BaIn2O4 (space group Pnma), electrons by HSE06 + spin-orbit coupling => peak relaxation-time-normalized power factor at 300 K 2.2 ×10¹⁰ W/(m K² s), peak relaxation-time-normalized power factor at 600 K 6.2 ×10¹⁰ W/(m K² s), peak relaxation-time-normalized power factor at 900 K 12 ×10¹⁰ W/(m K² s)
Hf₃ZrO₈ (space group I4̄2m, No. 121), electrons as charge carriers by HSE06 + spin-orbit coupling => peak relaxation-time-normalized power factor at 300 K 15 ×10¹⁰ W/(m K² s), peak relaxation-time-normalized power factor at 600 K 31 ×10¹⁰ W/(m K² s), peak relaxation-time-normalized power factor at 900 K 38 ×10¹⁰ W/(m K² s)
Sc₂(CN₂)₃ (scandium carbodiimide) (space group R3̄c, No. 167), electrons as charge carriers by HSE06 + spin-orbit coupling => peak relaxation-time-normalized power factor at 300 K 36 ×10¹⁰ W/(m K² s), peak relaxation-time-normalized power factor at 600 K 41 ×10¹⁰ W/(m K² s), peak relaxation-time-normalized power factor at 900 K 45 ×10¹⁰ W/(m K² s)
HgP2 (space group Pna21), holes by HSE06 + spin-orbit coupling => maximum PF/τ at 300 K with a Seebeck coefficient of at least 100 μV/K in magnitude 17 ×10¹⁰ W/(m K² s)